Calculated properties

formula	symmetry	system	method	remark	result
NiAl	Pm-3m	N trapped at a vacancy of Al	PBEsol on rescaled r²SCAN geometries	not checked against measurements; the lone vacancy reconstructs, with one Ni atom moved from its own site to a site of Al	log10 of the vacancy-to-host-atom ratio at which half of the nitrogen is trapped at 100 °C -14.9; log10 of the vacancy-to-host-atom ratio at which half of the nitrogen is trapped at 400 °C -8.4; log10 of the vacancy-to-host-atom ratio at which half of the nitrogen is trapped at 800 °C -5.3
a-Al2O3 surface, F surface density 7.2 nm⁻²	-	top Al atom (originally bonded to 2 O and 2 F) carrying 3 Br (the surface has 3 F fewer), lateral cell area of 1.11 nm²	r²SCAN+rVV10	a state may be metastable; one patch of a glass that a learned potential made; the surface is metastable, as it has a lower form	atoms-in-molecules (AIM) Bader charge of Al 2.44 e; total ligand charge by Bader partitioning -2.39 e; Al atom outward displacement 2.07 Å; d_min(Al–surface) 1.76 Å; number of bonds anchoring the aluminum atom to the surface that remain 1
aqueous cleavage of the Si-O bond of Si(OH)3-OCH3 (a cluster model of deposited SiO2) by F⁻	-	plus 3 explicit H2O, etchant conc. 1 M, proceeding associatively	ωB97M-V/C-PCM//B3LYP-D4	this method missed its lab check	ΔG of the reactant complex vs. separated reactants (25 °C) 3.3 kJ mol⁻¹; Gibbs free energy of the first transition state (Si-F bond formation) relative to the separated reactants at 25 °C 36.2 kJ mol⁻¹; ΔG of the adduct intermediate with respect to the separate reactants at 25 °C 20.5 kJ mol⁻¹; Gibbs free energy of TS2 (Si–O bond cleavage with 2 H transfers) relative to the separated reactants at 25 °C 62.9 kJ mol⁻¹; Gibbs free energy change from the separated reactants to the product complex at 25 °C 20.6 kJ mol⁻¹
gas-phase reaction AuMe3(C2Me2) → AuMe3 + butyne	-	C2Me2: 2-butyne, butyne: 2-butyne	CCSD(T)//PBE0-D3(BJ)	-	ΔH_diss(298 K) of the bond 84.3 kJ mol⁻¹
gaseous HfI	-	name: hafnium monoiodide	PBE0-D3(BJ)//ωB97X-D3(BJ)	not checked against measurements	AEA 0.93 eV
the gas-phase dissociative electron attachment e⁻ + HfCl3(OSiMe3) → HfCl3 + OSiMe3⁻	-	-	B2GP-PLYP-D3(BJ)//ωB97X-D3(BJ)	not checked against measurements	thermodynamic threshold energy at 0 K 3.40 eV
GeSi3	P-4m2	Cu_Ge, chemically ordered alloy	HSE06	this method missed its lab check on levels	ZPL of the conduction-band-to-defect transition (initial charge state 0) 0.52 eV; relaxation energy E_rel (electron capture, initial charge 0) 0.14 eV; mean phonon energy Eph for capture of an electron by the 0 charge state 29 meV; lower bound to the Huang-Rhys S factor for electron capture at a centre in charge state 0 4.8; classical barrier for nonradiative electron capture in the 0 charge state 0.26 eV; peak photon energy emitted if electron capture by the 0 charge state is radiative 0.38 eV
amorphous ternary oxide containing indium and gallium in a mole ratio of 3 to 1	-	O atom (bonded to 3 In; to 3 In and 1 Ga without the defect; 2.56 Å from the defect) at an O vacancy holding one H (charge +1; as H on metal; the missing O was bonded to 4 In; nearest metals In at 2.0 Å, In at 2.4 Å, In at 2.5 Å, In at 2.6 Å and In at 3.2 Å)	r²SCAN	such values missed their lab check; a learned potential made the glass	NQCC C_Q for ¹⁷O 3.24 MHz; EFG asymmetry parameter η 0.42
gas-phase dissociative electron attachment e⁻ + InCl3(OMe2) → InCl2(OMe2) + Cl⁻	-	-	B2GP-PLYP-D3(BJ)//ωB97X-D3(BJ)	not checked against measurements	thermodynamic threshold energy at 0 K 0.42 eV
reaction C6H6* → cyclo[CCHCHCHCHCH]* + H* on Ru/Si-terminated CsCl-type RuSi(110)	-	-	r²SCAN+rVV10//rev-vdW-DF2	not checked against measurements	reaction energy for separately adsorbed reactants and products 0.30 eV
am-InGaZnO4 with a surface OH concentration of 6.9 per nm²	-	surface Zn atom (bonded to 4 O; 2.6 Å below the adsorbate-free surface's top heavy atom) beside intact adsorbed ZnCl2, coverage 0.86 × 10¹⁴ cm⁻²	r²SCAN ΔSCF on r²SCAN+rVV10 geometries	its lab check passed, but had no case like this; one small patch, and a learned potential made the glass; the surface is metastable, as it has a lower form; its calibration, in a metal, may not carry over; a bond of the surface opens	Zn 2p3/2 core ionization energy (relative to the vacuum level of the surface with no adsorbate, calibrated using one experimental peak) 1025.89 eV
amorphous In-Ga oxide (In:Ga = 1:2)	-	O atom (bonded to 2 In and 1 Ga; 3.72 Å from the defect) at interstitial H (charge +1; as a hydroxyl; nearest metals Ga at 2.5 Å, In at 2.6 Å, In at 2.6 Å, In at 2.9 Å and In at 2.9 Å)	r²SCAN	such values missed their lab check; a learned potential made the glass; includes a lasting rearrangement of the glass	NQCC C_Q for ¹⁷O 4.17 MHz; EFG asymmetry parameter η 0.66
α-cristobalite SiO2(101) slab with single (Q3) silanols at a coverage of 4.9 nm⁻²	-	N atom (in C7H12HfN; bonded to 2 C and Hf; accepting an H bond from O) of the adsorbed product of the step O-Hf(C5H5)(NMe2)2* + H2 → O-HfH(C5H5)(NMe2)* + HNMe2 (earlier: HfCp(NMe2)3 binds at O-H and loses NMe2 as HNMe2), coverage 0.61 × 10¹⁴ cm⁻²	HSE06 ΔSCF on r²SCAN+rVV10 geometries	its lab check passed, but had no case like this; the product may have lower forms	N 1s core ionization energy (relative to the vacuum level of the surface with no adsorbate, calibrated using one experimental peak) 403.77 eV
2H-S2W	-	Sr_W	r²SCAN+rVV10	the spin is unsure	number of unpaired electrons per defect of charge 0 0.0
hydrogenated amorphous silicon carbonitride (SiCN:H) with 21% H (modelled as Si46N32C26H28)	-	reaction Si-C + HF → Si-F + H-C of one molecule with one Si-C bond, at one 1.91 Å bond picked for a low product, with the attacked Si bonded to 2 N and 2 C, and the leaving C to 1 H and 3 Si at angles of 84°, 114° and 122° to the bond	r²SCAN+rVV10	not checked against measurements; the glass is a bond-switching model; this glass's gap and easiest reactions may be those of defects	pre-reactive complex energy relative to the separated reactants (free molecule and empty glass) -0.68 eV
isolated Ru adatom on Mo(110) with 25% Cr in the top layer	-	-	PBEsol	the added element's arrangement is assumed	shortest interatomic distance to Mo at the top of the lowest hopping barrier 2.29 Å; vertical distance above the clean surface's outermost atom at the saddle of the minimum-barrier hop 1.79 Å; Bader charge in the transition state (TS) of the easiest hop -0.50 e; abs(μ_spin) on the adatom (Hirshfeld, easiest-hop saddle) 0.07 Bohr magnetons
Cr-doped monoclinic Hf0.5Zr0.5O2 (P21/c) with Cr on 18.8% of cation sites and charge-compensating vacancies on 4.69% of O sites	-	zero external stress, random alloy modelled by one Hf13Zr13Cr6O61 SQS	r²SCAN+rVV10	the atoms moved further after the cell was relaxed, which leaves some stress	mass density ρ 7.356 g/cm^3; effective polar phonon wavenumber 343 cm^-1
bare Cu(111) slab	-	surface Cu atom (bonded to 9 Cu, and to Cl of the adsorbate; level with the adsorbate-free surface's top heavy atom; one of 10 alike) beside reacted SnCl4 (split into Cl2Sn (on Cu) and 2 × Cl (on Cu)), coverage 1.14 × 10¹⁴ cm⁻²	r²SCAN ΔSCF on r²SCAN+rVV10 geometries	its lab check passed, but had no case like this; other products may be lower	Cu 2p3/2 BE (vs. EF, one-point calibration to experiment) 932.62 eV; copper 2p3/2 core-electron binding energy shift (ΔCEBE) from the same level in the substrate -0.19 eV; Cu 2p3/2 initial-state shift vs. the substrate line -0.37 eV; final-state component of the Cu 2p3/2 CLS (referenced to the substrate line) 0.18 eV
gas-phase ion-pair formation e⁻ + SiH2(NEt2)2 → SiH(NEt2)2⁺ + H⁻ + e⁻	-	-	B2GP-PLYP-D3(BJ)//ωB97X-D3(BJ)	not checked against measurements	thermodynamic threshold energy at 0 K 8.44 eV
removal of one neutral chlorine atom from SiFCl2⁺ in vacuum to leave SiFCl⁺	-	-	ωB97M-V//ωB97X-D3(BJ)	not checked against measurements	E_diss at 0 K 4.68 eV
bare monoclinic ZrO2(-111)	-	N atom (bonded to 2 C and Hf, and to Zr of the surface; one of 2 alike) of intact adsorbed Hf(NMe2)4, coverage 0.75 per nm²	r²SCAN on r²SCAN+rVV10 geometries	-	ground-state Bader charge of N -1.32 e; final-state Bader charge of N, including the core-hole charge -1.22 e; screening electrons gained by the adsorbate with the core hole (Bader count, which overstates charge transfer) 0.22; spread of the N 1s initial-state shifts across like atoms (highest minus lowest) 0.30 eV
wurtzite AlN	-	Mg_i, defects of charge +2, no scattering by free electrons or holes, mean over crystal directions	PBEsol (partly with r²SCAN force constants) + T-matrix and Boltzmann transport	the same calculation in r2SCAN missed its lab check on dopants that give free carriers; the defect's scattering is probably a little low	lattice thermal conductivity (LTC) with 1 × 10^17 defects/cm^3 at T = 300 K 312 W/(m K); lattice thermal conductivity at 300 K for a defect concentration of 1 × 10¹⁸ cm⁻³ 308 W/(m K); κL at 300 K with 1 × 10¹⁹ defects/cm³ 273 W/(m K); lattice contribution to the thermal conductivity at 300 K with 1 × 10²⁰ defects per cm³ 163 W/(m K); κL at 300 K with 1 × 10²¹ defects/cm³ 65.6 W/(m K)
clean TiN(100)	-	reaction TiCl4 → TiCl3* + Cl* at a full inhibitor layer of bis(dimethylamino)dimethylsilane (bound by SiMe2(NMe2)2 → SiC4H12N* + C2H6N*; 1.1 per nm²), less one molecule per cell,, A = 1.78 nm², P = 10 Pa	transition-state theory on rev-vdW-DF2//r²SCAN+rVV10	not checked against measurements; its electronic state is in doubt; the product can fall back, so it assumes a further step that takes 1 s; with estimated vibrations	log10 of the site-normalized net reaction rate in s⁻¹ at 150 °C, with competing channels neglected -11.6; log10 of the site-normalized net reaction rate in s⁻¹ at 250 °C, with competing channels neglected -9.2; log10 of the site-normalized net reaction rate in s⁻¹ at 350 °C, with competing channels neglected -7.6
amorphous Si3N4 (NH2: 4.3 nm⁻², NH: 4.3 nm⁻²)	-	Si atom (bonded to 4 F, and to N of the surface) of intact adsorbed SiF4, coverage 0.86 × 10¹⁴ cm⁻²	r²SCAN+rVV10	one small patch, and a learned potential made the glass; the surface is metastable, as it has a lower form; at best metastable, as a reacted form is lower	smallest bonded Si–F distance 1.60 Å; Si-F bond length (max) 1.62 Å; Si(adsorbate)-N(surface) bond distance 2.02 Å; Δz above the uppermost heavy atom of the adsorbate-free surface 0.3 Å
gaseous SiH3(OiPr)⁺	-	doublet, cation of: isopropoxysilane	ωB97X-D3(BJ)	-	highest spin population (Hirshfeld) on one monatomic H ligand of the Si center 0.02; Hirshfeld ρ_spin(OiPr) 0.93
a-InGaZnO (In:Ga:Zn = 2:2:1)	-	hydroxyl's O at interstitial H (charge -1; with two electrons trapped on metals)	LAK ΔSCF on r²SCAN geometries	a learned potential made the glass; without the cell's charged background, about 0.2 eV higher per unit of positive charge; some sites may ionize in a larger cell; some sites aren't minima in HSE06; some sites include a lasting rearrangement of the glass; most sites are probably less stable than at charge +1	mean O 1s core-level binding-energy shift over the 6 sites bonded to 3 In (relative to the O mean in the defect-free film) 0.94 eV; O 1s XPS binding energy shift from the oxygen average of the defect-free film, mean of the 4 sites coordinated to 1 In and 1 Ga 1.42 eV; O 1s BE shift vs. the defect-free film's O mean (average of the 4 sites with 1 In, 1 Ga, and 1 Zn nearest neighbors) 1.35 eV
(001)-oriented Si with an otherwise H-saturated 2×1 surface reconstruction	-	reaction GeH3C4H9(g) → GeH2C4H9* + H* (dissociative adsorption) at the two atoms of one dimer (bare Si and bare Si), periodic cell with a 2.36 nm² cross section	r²SCAN+rVV10	so low a frequency is only rough	lower bound on the imaginary barrier frequency ω‡ 72 cm^-1
H2* + Cl* → HCl* + H* on the Si-terminated PtSi(011) surface (b < a < c)	-	-	optB88-vdW//rev-vdW-DF2	the same calculation in rev-vdW-DF2 missed its lab check	Ea relative to separately adsorbed reactants 1.23 eV
MoS2	-	recoiling Mo atom, 2H polytype, bonded to 6 S, 150-atom cell at 0 K, at r2SCAN+rVV10's lattice, kicked about 3° off the line of one of its bonds, towards that neighbour, 3° from pointing at a bonded neighbour, 130° from the c axis, on a line that passes 0.1 Å from the S atom 2.4 Å ahead, one trajectory after a recoil of 17.2 eV	r²SCAN molecular dynamics	-	distance of the primary knock-on atom (PKA) from its initial position at 67.49 fs 1.68 Å; distance of the primary knock-on atom (PKA) from its initial position at 103.96 fs 2.13 Å; distance of the primary knock-on atom (PKA) from its initial position at 151.62 fs 2.46 Å; distance of the primary knock-on atom (PKA) from its initial position at 231.18 fs 2.08 Å; distance of the primary knock-on atom (PKA) from its initial position at 342.65 fs 1.65 Å
GaF3(01-12) (6-fold coordinated site)	-	reaction Ga* + 3 F* + 2 CH4(g) → Ga vacancy + GaF(CH3)2(g) + 2 HF(g) at a top Ga atom (originally bonded to 6 F), lateral cell area of 2.01 nm²	rev-vdW-DF2//r²SCAN+rVV10	r2SCAN+rVV10 missed its lab check on which materials etch	overall reaction energy per removed atom 5.10 eV
[TiF5(OH)]²⁻ dianion in the aqueous phase	-	S = 0 state in an octahedral environment	ωB97M-V/SMD//B3LYP-D4 with no outer waters	-	HOMO level -10.530 eV; LUMO level (possibly a diffuse orbital) 0.939 eV; continuum solvation energy -870.4 kJ mol⁻¹; dipole moment relative to the centre of mass 2.33 D
gaseous NbCl5	-	name: niobium pentachloride	ωB97M-V without VV10//ωB97X-D3(BJ)	-	total dipole moment 0.01 D